First-principles data

Q: What does rev-vdW-DF2 give for an ordered monolayer of the amine C6H7N (R-NH2 → RNH2*, R = phenyl) on pristine Cu(111) (remark: not checked against measurements; a small difference, which magnifies errors; at one density or more, not every molecule is bonded to the surface)?
A: The ΔE_rxn per additional molecule for a coverage change from 3.64 to 4.55 nm⁻² (exothermic if negative) is -0.8 eV and the ΔE_rxn per additional molecule for a coverage change from 4.55 to 5.21 nm⁻² (exothermic if negative) is 0.5 eV.